Computed values

r2SCAN gives rhombohedral Sc4 Zr5 [R-3m] an rms Fermi velocity of 2.77 10⁵ m/s, an a-axis plasma frequency of 3.28 eV, a plasma frequency along the b axis of 3.28 eV and a c-axis plasma frequency of 1.33 eV.

r2SCAN predicts that cubic Mg1 Pd2 Sn1 [Fm-3m] has an rms Fermi velocity of 10.50 10⁵ m/s, an a-axis plasma frequency of 7.56 eV, a plasma frequency along the b axis of 7.56 eV and a c-axis plasma frequency of 7.56 eV.

r2SCAN predicts that orthorhombic Ca2 Ni1 Y1 [Cmcm] has an rms Fermi velocity of 3.50 10⁵ m/s, an a-axis plasma frequency of 2.94 eV, a plasma frequency along the b axis of 2.42 eV and a c-axis plasma frequency of 3.05 eV.

r2SCAN gives rhombohedral Al4 Ge1 [R-3m] an rms Fermi velocity of 14.54 10⁵ m/s, an a-axis plasma frequency of 10.87 eV, a plasma frequency along the b axis of 10.87 eV and a c-axis plasma frequency of 10.78 eV.

r2SCAN predicts that tetragonal N1 Sc3 V5 [P4/mmm] has an rms Fermi velocity of 1.78 10⁵ m/s, an a-axis plasma frequency of 2.40 eV, a plasma frequency along the b axis of 2.40 eV and a c-axis plasma frequency of 1.46 eV.

r2SCAN gives cubic Co1 Ga1 Sn1 [F-43m] an rms Fermi velocity of 6.47 10⁵ m/s, an a-axis plasma frequency of 6.42 eV, a plasma frequency along the b axis of 6.42 eV and a c-axis plasma frequency of 6.42 eV.

r2SCAN gives HfZr2C2 [R-3m] an rms Fermi velocity of 2.95 10⁵ m/s, an a-axis plasma frequency of 2.92 eV, a plasma frequency along the b axis of 2.92 eV, a c-axis plasma frequency of 1.67 eV and a middle plasma frequency divided by the lowest of 1.7.

r2SCAN gives rhombohedral Au4 Pt1 [R-3m] an rms Fermi velocity of 10.01 10⁵ m/s, an a-axis plasma frequency of 7.65 eV, a plasma frequency along the b axis of 7.65 eV and a c-axis plasma frequency of 6.79 eV.

r2SCAN predicts that cubic Be3 Cu12 Si4 [I-43d] has an rms Fermi velocity of 6.29 10⁵ m/s, an a-axis plasma frequency of 3.77 eV, a plasma frequency along the b axis of 3.77 eV and a c-axis plasma frequency of 3.77 eV.

r2SCAN predicts that orthorhombic As1 Cu2 Ge2 P3 [Pmn21] has an rms Fermi velocity of 5.28 10⁵ m/s, an a-axis plasma frequency of 4.45 eV, a plasma frequency along the b axis of 3.23 eV and a c-axis plasma frequency of 3.26 eV.

r2SCAN predicts that cubic Ag1 N1 Ti3 [Pm-3m] has an rms Fermi velocity of 2.69 10⁵ m/s, an a-axis plasma frequency of 2.49 eV, a plasma frequency along the b axis of 2.49 eV and a c-axis plasma frequency of 2.49 eV.

r2SCAN gives cubic Hf3 N4 Sc1 [Pm-3m] an rms Fermi velocity of 10.68 10⁵ m/s, an a-axis plasma frequency of 8.03 eV, a plasma frequency along the b axis of 8.03 eV and a c-axis plasma frequency of 8.03 eV.

r2SCAN predicts that AuCd2Zn [Fm-3m] has an rms Fermi velocity of 15.14 10⁵ m/s, an a-axis plasma frequency of 8.91 eV, a plasma frequency along the b axis of 8.91 eV and a c-axis plasma frequency of 8.91 eV.

r2SCAN predicts that RbHgCdF6 [F-43m] has an rms Fermi velocity of 4.16 10⁵ m/s, an a-axis plasma frequency of 2.70 eV, a plasma frequency along the b axis of 2.70 eV and a c-axis plasma frequency of 2.70 eV.

r2SCAN predicts that Sn4Sb [P-3m1] has an rms Fermi velocity of 4.51 10⁵ m/s, an a-axis plasma frequency of 1.02 eV, a plasma frequency along the b axis of 1.02 eV and a c-axis plasma frequency of 0.90 eV.

r2SCAN predicts that CuAg2Zn3 [P-62m] has an rms Fermi velocity of 11.20 10⁵ m/s.